Simulation summary

| formula | symmetry | system | theory | remark | result |
|---|---|---|---|---|---|
| amorphous AlF3 | - | ligand transfer F* + AlCl(CH3)2 → Cl* + AlF(CH3)2, which hands Cl to a top Al atom (originally bonded to 5 F), 1.39 nm² cell | transition-state theory on rev-vdW-DF2//r²SCAN+rVV10 | r2SCAN+rVV10 missed its lab check on barriers; a higher saddle may lie on the way; a lower path may exist; one site of one small amorphous model; the barrier may be largely the molecule's release from another site; the products lie above the transition state | log10 of the rate constant of crossing the barrier in s⁻¹ (from the adsorbed state, 150 °C) 1.9; log10 of the rate constant of crossing the barrier in s⁻¹ (from the adsorbed state, 250 °C) 4.0; log10 of the rate constant of crossing the barrier in s⁻¹ (from the adsorbed state, 350 °C) 5.4 |
| InGaZnO4 | P2/m | indium-site tungsten, with its cations ordered, on the In site with 6 O neighbours at a mean 2.19 Å, net spin 0 μB at charge +3 and 1 μB at charge +2 | HISS | this method missed its lab check | transition level above valence band (+3/+2) 2.42 eV; transition level below conduction band (+3/+2) 1.63 eV |
| Cu | Fm-3m | C_i–F_Cu defect pair, 108-site supercell, 3.57 Å apart, sharing 1 host neighbour, C beside 6 Cu | DFT-r2SCAN | not checked against measurements | binding energy (positive if they attract) 0.044 eV |
| transition state for the oxidative addition reaction CuI + NH3 → CuH(NH2)I in the gas phase | - | triplet path | ωB97X-D3(BJ) | - | magnitude of the imaginary frequency 1623 cm-1; total Hirshfeld charge on the first reactant's atoms 0.05 e; net spin population on the first reactant's atoms 1.15 |
| aqueous complexation of [Pt(H2O)4]²⁺ by C2H8N2 yielding [Pt(C2H8N2)(H2O)2]²⁺ + 2 H2O | - | ligand, in any protonation state: ethylenediamine | LC-ωPBE-D3(BJ)/SMD//B3LYP-D4 with no outer waters | the same calculation in ωB97M-V/SMD missed its lab check; the method's mean absolute error on like measurements is 8.8 log units | log10 of the binding constant at 25 °C 38.0 |
| the reaction cyclo[CH(SiI2)CHCHCHCH]* → (Cp)* + SiI2* on Si-terminated hexagonal MoSi2(10-11) | - | - | RPBE//rev-vdW-DF2 | not checked against measurements; the surface itself rearranges | reaction energy (each species adsorbed separately) -0.40 eV |
| gaseous BBr2(SH) | - | name: dibromo(sulfanyl)borane | r²SCAN-D4//ωB97X-D3(BJ) | not checked against measurements | vertical ionization energy 10.06 eV; adiabatic ionization energy 9.80 eV; adiabatic electron affinity 0.68 eV; anion vertical detachment energy 1.99 eV |
| β-Si3N4 | - | carbon interstitial, in its lowest form at each charge | DFT-r2SCAN | not checked against measurements | relaxation volume (charge -1, Fermi level at the valence band top) 4.8 Å³; relaxation volume (charge -1, Fermi level at the conduction band bottom) 2.5 Å³ |
| Rh6 cluster adsorbed on the clean (-111) surface of monoclinic HfO2 | - | lowest form found, unreacted with the surface | DFT-PBEsol | the same calculation in r2SCAN+rVV10 missed its lab check | energy per atom relative to the bulk metal 1.98 eV; binding energy per atom against free atoms (positive if bound) 4.69 eV; energy to split into adsorbed clusters of 4 and 2 atoms 2.06 eV; energy to split into adsorbed clusters of 3 and 3 atoms 3.38 eV |
| the gas-phase dissociation BH2(PH3)⁻ (rearranged) → BH(PH3) + H⁻ | - | - | ωB97M-V//ωB97X-D3(BJ) | not checked against measurements | dissociation energy at 0 K 6.42 eV |
| quartz (SiO2) | P3221 | iron interstitial, net spin 3 μB at charge +1 and 4 μB at charge 0, in a metastable form at charge +1 | DFT-r2SCAN | the spin is unsure; one vibration describes it poorly; such barriers missed their lab check, and real ones can be far lower | classical capture barrier from the configuration-coordinate curves (hole capture at charge 0) 1.79 eV |
| tetragonal (P42/nmc) ZrO2 co-doped with 6.25 at.% La and 6.25 at.% V (cation basis) | - | stress-free, one quasi-random Zr28La2V2O64 cell | r²SCAN+rVV10 | not checked against measurements | Hill bulk modulus 180 GPa; Hill shear modulus 48 GPa |